Calculated properties

## tetragonal Al$_{3}$Ru$_{2}$ (No. 139)
HSE06 results
min. optical phonon freq. at Γ (imag. as negative): 149.4 cm-1

## YSi2 (P6/mmm)
SevenNet-0 (machine-learned potential) results
min. optical phonon freq. at Γ (imag. as negative): -51.73 cm-1

## monoclinic TcBa$_{2}$H$_{7}$ (No. 8)
PET-OMat-S+D3(BJ) (machine-learned potential) results
min. optical phonon freq. at Γ (imag. as negative): 88.55 cm-1

## trigonal elemental selenium (No. 152), biaxially strained by -2.25% in the (10$\bar{1}$0) plane
r2SCAN+D3(BJ) results
min. optical phonon freq. at Γ (imag. as negative): 108.2 cm-1

## hafnon (hafnium orthosilicate), biaxially strained by -2% in the (110) plane
r2SCAN results
min. optical phonon freq. at Γ (imag. as negative): 129.5 cm-1

## monoclinic CdAg$_{2}$SiSeTe$_{3}$ (No. 8)
LDA results
min. optical phonon freq. at Γ (imag. as negative): 29.14 cm-1

## tetragonal Al$_{2}$CoLaZn (No. 123)
SevenNet-l3i5 (machine-learned potential) results
min. optical phonon freq. at Γ (imag. as negative): -92.66 cm-1

## antiperovskite AlTi$_{3}$C, biaxially strained by +1.2% in the (001) plane
r2SCAN results
min. optical phonon freq. at Γ (imag. as negative): 214.1 cm-1

## Lu2AsTe (R-3m)
PET-MAD-S 1.6 (machine-learned potential) results
min. optical phonon freq. at Γ (imag. as negative): 92.27 cm-1

## trigonal ZnMgO$_{2}$ (No. 164), under 5 GPa
PBEsol results
min. optical phonon freq. at Γ (imag. as negative): 87.52 cm-1
lattice thermal conductivity (κ$_{xx}$ + κ$_{yy}$ + κ$_{zz}$)/3 at 300 K: 8.195 W/(m·K)
lattice thermal conductivity perpendicular to the c axis at 300 K: 9.780 W/(m·K)
κ$_{L}$,c(300 K): 5.026 W/(m·K)
directionally averaged lattice thermal conductivity at 300 K without isotope scattering: 8.395 W/(m·K)

## monoclinic GaAl$_{3}$In$_{2}$Zn$_{2}$Sr$_{2}$ (No. 5), with the lattice vectors of Sr$_{2}$Zn$_{2}$In$_{2}$Cd$_{3}$Ga
PBEsol results
min. optical phonon freq. at Γ (imag. as negative): 61.20 cm-1

## tetragonal MgSrSi$_{3}$ (No. 119)
PET-MAD-S 1.6 (machine-learned potential) results
min. optical phonon freq. at Γ (imag. as negative): 87.01 cm-1

## tetragonal Zn$_{2}$SeTe (No. 123)
vdW-DF2 results
min. optical phonon freq. at Γ (imag. as negative): -94.54 cm-1

## tetragonal ZrBaN$_{2}$ (No. 129)
PBEsol results
min. optical phonon freq. at Γ (imag. as negative): 73.13 cm-1

## wurtzite CdSe (P63mc), -1.5% biaxial strain in the (0001) plane
PBEsol results
min. optical phonon freq. at Γ (imag. as negative): 31.70 cm-1

## orthorhombic Al$_{2}$In$_{2}$NP$_{3}$ (No. 38), biaxially strained by -3% in the (001) plane
GFN1-xTB (tight binding) results
min. optical phonon freq. at Γ (imag. as negative): 22.03 cm-1

## CaIrP (P-6m2)
LDA results
min. optical phonon freq. at Γ (imag. as negative): 150.2 cm-1

## tetragonal PdBa$_{2}$ (No. 139), with the lattice vectors of Sr$_{2}$Pd
r2SCAN results
min. optical phonon freq. at Γ (imag. as negative): 39.06 cm-1

## rhombohedral TiZnY$_{2}$O$_{6}$ (No. 148)
HSE06 results
min. optical phonon freq. at Γ (imag. as negative): 69.23 cm-1

## Mn3Co4Ge (I4/mmm), +1.6% biaxial strain in the (100) plane, other dimensions held
PBEsol results
min. optical phonon freq. at Γ (imag. as negative): 161.3 cm-1

## tetragonal Ag$_{2}$SrSiSe$_{4}$ (No. 121)
SevenNet-0 (machine-learned potential) results
min. optical phonon freq. at Γ (imag. as negative): -31.79 cm-1

## tetragonal InCsS$_{2}$ (No. 140)
PBEsol results
min. optical phonon freq. at Γ (imag. as negative): 47.45 cm-1
mean high-frequency relative permittivity: 4.856
directionally averaged long-wavelength refractive index: 2.204
birefringence n$_{∥}$ − n$_{⊥}$ relative to the optic axis: 0.285

## Heusler SnFe$_{2}$Ti (No. 225), under +5.4% shear between [001] and [110]
LDA results
min. optical phonon freq. at Γ (imag. as negative): 230.3 cm-1

## tetragonal Ni$_{4}$ZrTi$_{2}$Sb$_{4}$ (No. 121), under +4.5% shear between [100] and [001]
PET-OMat-S (machine-learned potential) results
min. optical phonon freq. at Γ (imag. as negative): 93.21 cm-1